DFT results

With TM, we obtain for C substituting for B in MoB₃ [No. 166] (1 of 24 replaced) a density of states within about 0.4 eV of the Fermi level of 0.167 states/eV per atom.
Calculations on a (100)-oriented surface of RbCuO₂ [No. 63] (film thickness 7.3 Å) with HISS yield a calculated band gap of 3.1 eV.
Calculations on a (100)-oriented surface of Rb₅H₃Cl₂ [No. 12] (film thickness 12.5 Å) with PBEsol yield an electron affinity of 1.2 eV.
Calculations on CsRbCa2As2 [P4mm] with r2SCAN yield a volume of 36 Å³ per atom.
With r2SCAN, we obtain for CaYAgAl [No. 216] a volume of 25 Å³ per atom.
Calculations on EuZn2Si2 [Fmmm] with PBEsol yield a longitudinal speed of sound in a polycrystal of 4.605 km/s, a transverse speed of sound in a polycrystal of 2.539 km/s and an elastic Debye temperature of 324.7 K.
With HISS, we obtain for LaAu₂GaSi [No. 129] a density of states within about 0.2 eV of the Fermi level of 0.285 states/eV per atom.
With r2SCAN, we obtain for Cs2SrSn2S4 [C2/m] a lattice constant a of 18.07 Å, a lattice constant b of 4.144 Å and a lattice constant c of 8.838 Å.
With LDA, we obtain for Te substituting for P in PuP [Fm-3m] (1 in 16) a substitution energy of 0.7 eV.
Calculations on a neutral Y-site vacancy in MgLa₂Y [No. 12] (cell size N_atoms = 32) with PBEsol yield a density of states within about 0.4 eV of the Fermi level of 1.259 states/eV per atom.
Calculations on a 2D sheet of Sr₂SeBr₂ [No. 166] (number of layers: 3) with vdW-DF-C09 yield an electron affinity of 3.2 eV.
Calculations on HfZr₃S₈ [No. 8] with r²SCAN+D3(BJ) yield a mean distance from Zr to its 6 nearest neighbours of 2.561 Å and a mean distance from Hf to its 6 nearest neighbours of 2.539 Å.